At the optB88-vdW//rev-vdW-DF2 level, the reaction BHI* → BH* + I* on Mo(110) (remark: the same calculation in rev-vdW-DF2 missed its lab check; no saddle, as the path falls straight to the products) shows an energy of the proposed path's top above the adsorbed reactant of 0.00 eV.
According to RPBE//rev-vdW-DF2, RuCl3(a) → RuCl2(a) + Cl(a) on the Ru(0001) facet (remark: no saddle, as the path falls straight to the products; the top lies below the separated reactants or products) has an energy of the proposed path's top above the adsorbed reactant of -0.06 eV.